According to DFT-LDA, Co2NiSi6 (I4/mmm, No. 139) (remark: doubtful: it includes the strain energy of another functional's geometry) has an energy of formation of -0.48 eV per atom.

According to WC, the (001) surface of Pt2Mo-type VNi2 (Immm) (18.8 Å film) (remark: doubtful: it includes the strain energy of another functional's geometry) has a surface energy of 3.04 J/m².